Calculated properties

1. V3C2 (space group Cmcm), (010) surface, 9.3 Å film: PBEsol work function Φ 4.67 eV
2. NbWS3Se, Bi substituting for Se in a sheet, 1 in 6: r2SCAN (remark: doubtful) work function Φ 5.91 eV